BaMg2AsBi in P3m1, #156 / PET-MAD-S 1.6 (machine-learned potential) / elastic constant C44 32.19 GPa / Poisson's ratio (Voigt–Reuss–Hill average) 0.227 / longitudinal wave speed cL in a polycrystal 3.836 km s⁻¹ / transverse wave speed cT in a polycrystalline solid 2.281 km s⁻¹ / θD^el 240.4 K
LaAuPdIn in R3m, #160 / PET-OMat-S (machine-learned potential) / elastic constant C44 23.65 GPa / Poisson's ratio (Voigt–Reuss–Hill average) 0.375 / longitudinal wave speed cL in a polycrystal 3.135 km s⁻¹ / transverse wave speed cT in a polycrystalline solid 1.403 km s⁻¹ / θD^el 164.4 K